Computed values

According to r²SCAN+rVV10, the V_O[0] defect (next to 1 Mo and 2 Nb) in Mo1 Nb1 O4 in I-4m2 (30-atom cell, from the pure elements) has a formation energy of 5.19 eV.
According to MS-B86bl, a nanosheet of Re1 Se1 Te1 in P-1 (2 layers) has an ionization energy of 4.72 eV.
At the DD-RSH-CAM level, Cd1 Cs2 H1 Sb1 in P21/m shows a theoretical band gap of 2.27 eV.
According to HSE06 hybrid DFT, the (100) surface of Ga5PAs4 in I-4m2 (6.0 Å film) has a mean distance to the nearest neighbour of 2.419 Å, a distance between the film's outermost nuclei of 4.481 Å and a shortest distance between two atoms of 2.357 Å.
At the r²SCAN+rVV10 level, a neutral Se-on-Te antisite (site 2 of 3) in W2SeTe3 in P-6m2 (48-atom cell) shows a mean outward shift of the defect site's first shell of neighbours of -0.051 Å and a largest shift of a host atom of 0.051 Å.
According to GGA-PBEsol, a (010)-oriented surface of Cu1 La1 Ni1 Y1 in Amm2 (3.8 Å film) has a density of states within about 0.2 eV of the Fermi level of 1.055 states/eV per atom.
At the MS-PBEl level, Au substituting for Cu in L12 PdCu3 in Pm-3m (8.33% Au) shows a density of states within about 0.4 eV of the Fermi level of 0.390 states/eV per atom.
According to HSE06 hybrid DFT, the O_N defect in Co2 Fe1 N1 Rh1 in P2/m (1 in 6) has a density of states within about 0.4 eV of the Fermi level of 0.245 states/eV per atom, a spin polarisation near the Fermi level of -71.48 %, a net spin moment of the cell of 46.26 μB and a largest spin moment on one atom of 3.384 μB.
At the WC level, the V_P[0] defect in Ba1 P1 Pd1 in P-6m2 (24-atom cell) (remark: doubtful) shows a density of states within about 0.4 eV of the Fermi level of 0.444 states/eV per atom.
At the SOGGA level, a neutral Al-on-Cu antisite in LaCu2Al3 in P6/mmm (72-atom cell, from the pure elements) (remark: doubtful: it includes the strain energy of another functional's geometry) shows a formation energy of 0.46 eV.
According to DFT-LDA, a (110) thin film of In1 La1 (about 14 Å thick, with Ga for the outermost In) has a density of states within about 0.2 eV of the Fermi level of 0.931 states/eV per atom.
According to SCAN+rVV10, the Si_As defect (site 3 of 3) in As3 S6 Sc1 in P21/m (1 in 12) (remark: doubtful: it includes the strain energy of another functional's geometry) has a substitution energy of -0.12 eV.
At the PBEsol+DMFT level, C1 Mn3 Sn1 in Pm-3m shows a largest lasting moment of a d shell in the paramagnet of 1.239 μB and a largest instantaneous moment of a d shell of 2.255 μB.
At the PET-OMAD-S+D3(BJ) (machine-learned potential) level, P1 Te14 Zr3 in P1 (close pair) (remark: doubtful: the cells may differ in a second way, such as a distortion that only some of them made, so their differences needn't come from the stated change) shows an interaction energy of the pair (negative for attraction) of -0.463 eV.
At the GGA-PBEsol level, Cu2 Ga1 O4 Y1 in Imm2 shows a formation energy of -1.82 eV/atom.
At the rMS-RPBEl level, the Sc_Al[0] defect (site 1 of 2) in Ag1 Al3 Sc4 in Pmmm (32-atom cell) shows a density of states within about 0.4 eV of the Fermi level of 0.750 states/eV per atom.